Compound, Space group, Functional, Distance from magnesium to the closest atom in its first coordination shell [angstrom], Largest Mg–ligand distance in the first coordination shell [angstrom]
ordered Mg0.6Zn0.4O, C2/m, DFT-HSE06, 2.095, 2.114
Mg3Te2S, Cc, DFT-r2SCAN, 2.475, 2.810
MgHfSiO5, Cc, DFT-r2SCAN, 1.958, 2.199
NbTaMg4N6, Cm, DFT-r2SCAN, 2.076, 2.145
wolframite-type magnesium tungstate, -, DFT-r2SCAN, 2.054, 2.158